DFT results

compound  space group  case  theory  remark  result
Gd$_3$PS$_3$  Pm$\bar{3}$m, no. 221  temperature: 300  DFT-r2SCAN  without scattering by spins  lattice thermal conductivity in its best direction at 300 K by the Boltzmann equation in r2SCAN 6.03 W/(m K); mean lattice thermal conductivity with one isotope of each element at 300 K by the Boltzmann equation in r2SCAN 6.08 W/(m K); lattice thermal conductivity along a at 300 K by the Boltzmann equation in r2SCAN 6.03 W/(m K); lattice thermal conductivity along b at 300 K by the Boltzmann equation in r2SCAN 6.03 W/(m K); lattice thermal conductivity along c at 300 K by the Boltzmann equation in r2SCAN 6.03 W/(m K)
CsGaSCl$_2$  Immm, no. 71  (211) surface  DFT-r2SCAN  -  surface energy 0.08 J/m2
Mg$_2$AsI$_6$Br  P$\bar{1}$, no. 2  -  DFT-r2SCAN  -  calculated Kane energy of the transition across the least direct gap 0.00 eV
KYCu$_2$B$_2$S$_6$  P$\bar{3}$, no. 147  -  DFT-HSE06  -  calculated band gap 2.97 eV
Cu$_5$Be$_7$  R$\bar{3}$m, no. 166  -  DFT-r2SCAN  -  formation energy -0.11 eV/atom
Sc$_2$Ta$_2$C$_3$N  R$\bar{3}$m, no. 166  -  DFT-r2SCAN  -  bulk modulus 257 GPa
V$_7$MnFe$_{16}$Ga$_4$Al$_4$  I4/mmm, no. 139  -  DFT-r2SCAN  -  formation energy -0.16 eV/atom
Rb8HfS4  F-43m  -  r²SCAN+rVV10  -  calculated band gap 0.00 eV